We ran PBEsol + transition-state theory with r2SCAN vibrations on Al4Ca [I4/mmm] (0.2 at.% excess Al) (remark: the same calculation in r2SCAN missed its lab check on diffusion in compounds; a lower path may exist) and found that its Arrhenius activation energy at 300 °C of the net-transport (not tracer) diffusivity of Ca (along c) is 4.94 eV, its log10 of the net-transport (not tracer) diffusivity of Ca in cm²/s at 100 °C (along c) is -60.8, its log10 of the net-transport (not tracer) diffusivity of Ca in cm²/s at 300 °C (along c) is -37.5 and its log10 of the net-transport (not tracer) diffusivity of Ca in cm²/s at 400 °C (along c) is -31.1.

We ran RPBE + transition-state theory with r2SCAN vibrations on CaSi2 [R-3m, no. 166] (0.2 at.% excess Si) (remark: the same calculation in r2SCAN missed its lab check on diffusion in compounds; a lower path may exist) and found that its Arrhenius activation energy at 300 °C of the net-transport (not tracer) diffusivity of Ca (in the basal plane) is 1.09 eV, its log10 of the net-transport (not tracer) diffusivity of Ca in cm²/s at 100 °C (in the basal plane) is -18.1, its log10 of the net-transport (not tracer) diffusivity of Ca in cm²/s at 300 °C (in the basal plane) is -13.1 and its log10 of the net-transport (not tracer) diffusivity of Ca in cm²/s at 400 °C (in the basal plane) is -11.7.

When CaSi [Cmcm, no. 63] (0.2 at.% excess Si) is calculated with PBEsol + transition-state theory with r2SCAN vibrations (remark: the same calculation in r2SCAN missed its lab check on diffusion in compounds; a lower path may exist), the Arrhenius activation energy at 300 °C of the net-transport (not tracer) diffusivity of Ca (along a) is 1.35 eV, the log10 of the net-transport (not tracer) diffusivity of Ca in cm²/s at 100 °C (along a) is -23.7, the log10 of the net-transport (not tracer) diffusivity of Ca in cm²/s at 300 °C (along a) is -17.3 and the log10 of the net-transport (not tracer) diffusivity of Ca in cm²/s at 400 °C (along a) is -15.5.